DFT results

compound	system	functional	entropy of reaction at 298 K and 1 bar [J/(mol K)]
gas-phase reaction SiCl3(CH2CH2CH3) + SiF(OSiH3)3 → SiFCl2(CH2CH2CH3) + SiCl(OSiH3)3	second reactant: a molecular model of a fluoride; surface modeled: silica	ωB97X-D3(BJ)	15.9